| crystal | space group | theory | remark | theoretical extent of unoccupied surface states into the band gap [eV] | theoretical extent of occupied surface states into the band gap [eV] | theoretical total in-gap energy width of surface states [eV] |
|---|---|---|---|---|---|---|
| chalcopyrite zinc silicon arsenide | - | a search for surface states (r2SCAN) | may differ on a face or cut of like energy | 0.75 | 0.00 | 0.75 |
| Sr₂(AsO₄)Cl | Cmce | a search for surface states (r2SCAN) | - | 0.00 | 0.13 | 0.13 |
| Ag₂BeGeSe₄ | I-4 | a search for surface states (r2SCAN) | may differ on a face or cut of like energy; a learned potential puts a cut that couldn't be used 0.08 J/m² lower | 0.13 | 0.31 | 0.44 |
| GaAl₂Si₂As₃ | Pmn2₁ | a search for surface states (r2SCAN) | - | 0.29 | 0.00 | 0.29 |
| zirconium molybdate | Pmn2₁ | a search for surface states (r2SCAN) | may differ on a face or cut of like energy; a learned potential puts a cut that couldn't be used 0.09 J/m² lower | 0.01 | 1.10 | 1.11 |
| BaGa2Te4 | I422 | a search for surface states (r2SCAN) | - | 0.00 | 0.00 | 0.00 |
| Ba₄Zr₃TiO₁₂ (barium zirconium titanium oxide) | P4/mmm | a search for surface states (r2SCAN) | may differ on a face or cut of like energy; the crystal distorts in a learned potential | 0.23 | 0.70 | 0.93 |
| MgZnBe2Te4 | P2/m | a search for surface states (r2SCAN) | may differ on a face or cut of like energy | 0.02 | 0.25 | 0.27 |
| Mg₄ZrN₄ (magnesium zirconium nitride) | P-1 | a search for surface states (r2SCAN) | - | 0.21 | 0.04 | 0.25 |
| CuHg₂AlTe₄ (copper mercury aluminum telluride) | Pmn2₁ | a search for surface states (r2SCAN+rVV10) | may differ on a face or cut of like energy; a narrow gap among heavy atoms, without spin-orbit coupling | 0.00 | 0.00 | 0.00 |
| Mg23ZnSb4As4N8 | P4/mmm | a search for surface states (r2SCAN) | may differ on a face or cut of like energy; a learned potential puts a cut that couldn't be used 0.21 J/m² lower | 0.34 | 0.33 | 0.67 |
| Cu₂BeSiSe₂S₂ | P1 | a search for surface states (r2SCAN) | may differ on a face or cut of like energy; a learned potential puts a cut that couldn't be used 0.09 J/m² lower | 1.51 | 0.32 | 1.83 |
| ordered BeSe₀.₅S₀.₅ | I-42d | a search for surface states (r2SCAN) | may differ on a face or cut of like energy | 0.23 | 0.00 | 0.23 |
| yttrium zirconate | Fd-3m | a search for surface states (r2SCAN) | a learned potential puts a cut that couldn't be used 0.30 J/m² lower | 0.82 | 0.71 | 1.53 |
| CdAl₂Te₄ (cadmium aluminum telluride) | Pc | a search for surface states (r2SCAN+rVV10) | - | 0.12 | 0.36 | 0.48 |
| Cd₂ZnTe₃ (cadmium zinc telluride) | Cc | a search for surface states (r2SCAN+rVV10) | may differ on a face or cut of like energy | 0.00 | 0.00 | 0.00 |
| Ba2(SO4)2·H2O | P31 | a search for surface states (r2SCAN) | may differ on a face or cut of like energy | 0.17 | 0.35 | 0.52 |
| zinc peroxide | Pa-3 | a search for surface states (r2SCAN) | - | 0.30 | 0.12 | 0.42 |
| CdBeTe₂ (cadmium beryllium telluride) | Cc | a search for surface states (r2SCAN+rVV10) | may differ on a face or cut of like energy | 0.00 | 0.00 | 0.00 |
| strontium hydrogen phosphate | P2₁2₁2₁ | a search for surface states (r2SCAN) | - | 0.21 | 0.30 | 0.51 |
| Mg2Be6Te3Se5 | P1 | a search for surface states (r2SCAN+rVV10) | may differ on a face or cut of like energy | 0.08 | 0.00 | 0.08 |
| ordered Ga₀.₅Al₀.₅As | P6₃mc | a search for surface states (r2SCAN) | may differ on a face or cut of like energy | 0.00 | 0.00 | 0.00 |
| BeSi₄O₉ | C2 | a search for surface states (r2SCAN) | - | 0.11 | 0.03 | 0.14 |
| MgBe₄Se₂S₃ | P3m1 | a search for surface states (r2SCAN+rVV10) | - | 0.30 | 0.00 | 0.30 |